DFT results

| formula | case | method | remark | net atomic charge on the attacked La (Bader) [e] | partial charge (Bader) on the leaving O [e] | AIM charge on the oxygen atom from the reactant molecule [e] | Bader charge of the transferred hydrogen [e] |
|---|---|---|---|---|---|---|---|
| La2O3 in non-crystalline form | reaction La-O + CH3OH → La-OCH3 + H-O of one molecule with one La-O bond, at one 2.36 Å bond picked for a low transition state, with the attacked La bonded to 6 O, and the leaving O to 4 La at angles of 98°, 102° and 103° to the bond, in the product | r2SCAN+rVV10 | a learned potential made the glass; other bonds change too; the molecule falls apart with no barrier; the attacked bond doesn't fully break | 2.11 | -1.36 | -1.26 | 0.58 |